{"formula": "PbTiO3", "sg": "Imma", "xc": "DFT (PBEsol)", "orientationally averaged electronic relative permittivity εr,∞": 7.915, "long-wavelength refractive index n∞ averaged over polarisation directions": 2.813, "measured": "PbTiO3 (P4mm): electronic permittivity 7 (300 K), refractive index 2.668 (ceramic, at 633 nm)"}
{"formula": "Mg2GeTe4", "sg": "I-42m", "xc": "DFT (PBEsol)", "remark": "doubtful", "orientationally averaged electronic relative permittivity εr,∞": 7.652, "long-wavelength refractive index n∞ averaged over polarisation directions": 2.766}
{"formula": "MgInAlSeS3", "sg": "P1", "xc": "DFT (PBEsol)", "orientationally averaged electronic relative permittivity εr,∞": 5.340, "long-wavelength refractive index n∞ averaged over polarisation directions": 2.311}
{"formula": "Cs2N3I", "sg": "P4/mbm", "xc": "r²SCAN+D3(BJ)", "orientationally averaged electronic relative permittivity εr,∞": 2.865, "long-wavelength refractive index n∞ averaged over polarisation directions": 1.693, "double refraction (ne − no)": -0.107}
{"formula": "PbZnSe2", "sg": "P63mc", "xc": "DFT (PBEsol)", "orientationally averaged electronic relative permittivity εr,∞": 8.766, "long-wavelength refractive index n∞ averaged over polarisation directions": 2.961}
{"formula": "wurtzite GaN", "sg": "P63mc", "case": "+3% biaxial strain parallel to (10-10)", "xc": "GAM", "remark": "doubtful", "orientationally averaged electronic relative permittivity εr,∞": 6.382, "long-wavelength refractive index n∞ averaged over polarisation directions": 2.526, "measured": "unstrained GaN (hexagonal, P63mc): electronic permittivity 5.35 (298 K); unstrained GaN (wurtzite, P63mc): refractive index 2.4 (at 555 nm, 300 K)"}
{"formula": "In2Al3PAs4", "sg": "I-4m2", "xc": "r²SCAN+D3(BJ)-ATM", "orientationally averaged electronic relative permittivity εr,∞": 9.259, "long-wavelength refractive index n∞ averaged over polarisation directions": 3.043}
{"formula": "BaPbBO3Br", "sg": "P3", "xc": "DFT (LDA)", "orientationally averaged electronic relative permittivity εr,∞": 3.379, "long-wavelength refractive index n∞ averaged over polarisation directions": 1.838, "double refraction (ne − no)": -0.020}
{"formula": "BeZnSe2", "sg": "I-42d", "xc": "r²SCAN+D4", "orientationally averaged electronic relative permittivity εr,∞": 6.002, "long-wavelength refractive index n∞ averaged over polarisation directions": 2.450, "double refraction (ne − no)": -0.032}
{"formula": "Rb2NbSeCl5", "sg": "I4mm", "xc": "DFT (r2SCAN)", "orientationally averaged electronic relative permittivity εr,∞": 3.359, "long-wavelength refractive index n∞ averaged over polarisation directions": 1.833}
{"formula": "In2BAl2N5", "sg": "R3m", "xc": "DFT (PBEsol)", "remark": "doubtful", "orientationally averaged electronic relative permittivity εr,∞": 6.413, "long-wavelength refractive index n∞ averaged over polarisation directions": 2.533}
{"formula": "CsLiGeF6", "sg": "P312", "xc": "DFT (LDA)", "orientationally averaged electronic relative permittivity εr,∞": 1.997, "long-wavelength refractive index n∞ averaged over polarisation directions": 1.413, "double refraction (ne − no)": 0.015}
{"formula": "ZnGa2STe2Se", "sg": "P1", "case": "-1.6% biaxial strain parallel to (100)", "xc": "DFT (PBEsol)", "remark": "doubtful", "orientationally averaged electronic relative permittivity εr,∞": 9.326, "long-wavelength refractive index n∞ averaged over polarisation directions": 3.054}
{"formula": "YLuSi2O7", "sg": "C2", "xc": "DFT (PBEsol)", "orientationally averaged electronic relative permittivity εr,∞": 3.309, "long-wavelength refractive index n∞ averaged over polarisation directions": 1.819}
{"formula": "Au3VS2Te2", "sg": "Cmm2", "xc": "DFT (PBEsol)", "remark": "doubtful", "orientationally averaged electronic relative permittivity εr,∞": 11.64, "κl,avg (300 K) [W/(m·K)]": 1.801, "mean κ_lat of the monoisotopic crystal at T = 300 K [W/(m·K)]": 1.804, "long-wavelength refractive index n∞ averaged over polarisation directions": 3.412}
{"formula": "Ba2PbV6O18", "sg": "C222", "xc": "DFT (PBEsol)", "orientationally averaged electronic relative permittivity εr,∞": 4.135, "long-wavelength refractive index n∞ averaged over polarisation directions": 2.034}